With DFT-r2SCAN, we obtain for the (11-1) face of monoclinic Dy6IrSe5 (C2/m, #12) a γ_surf of 0.78 J/m².
With DFT-r2SCAN, we obtain for the (201) surface of CaAg2Ga (Pnma) a γ_surf of 0.87 J/m².
With DFT-r2SCAN, we obtain for the (110) face of orthorhombic Nb2O41Sb24 (P222, #16) (remark: perhaps lowered by a distortion) a γ_surf of 0.32 J/m².
Calculations on the (20-1) surface of Fe5C2 (C2/c) with DFT-r2SCAN yield a γ_surf of 2.17 J/m².
With DFT-r2SCAN, we obtain for the (201) face of cubic AuBaGa (P2_13, #198) a γ_surf of 0.72 J/m².
Calculations on the (210) face of orthorhombic RbIO2F2 (rubidium difluoroiodate) (Pca2_1, #29) with r²SCAN+rVV10 yield a γ_surf of 0.31 J/m².
With DFT-r2SCAN, we obtain for the (101) face of orthorhombic BNTi2 (Cmcm, #63) a γ_surf of 2.15 J/m².
Calculations on the (100) surface of Rh5Pt4 (I4/mmm) with DFT-r2SCAN yield a γ_surf of 2.35 J/m².